DFT results

CoFeNNiZn [Pmmm] by PBEsol (remark: doubtful: the cell and its end members may not have kept one structure) => formation energy referenced to the P4/mmm phases of Fe2NiZnN and Co2NiZnN 14.70 meV/atom